{"compound": "rhombohedral Sb2Te3", "space_group": "R-3m, rhombohedral", "system": "Fe_i", "method": "DD-RSH-CAM", "remark": "this charge state isn't settled", "dNN(Fe–Te) at q = +2 [angstrom]": 2.88}